First-principles data

Zn24InGa23O24N24 (Cm) by HSE → computed energy gap 1.76 eV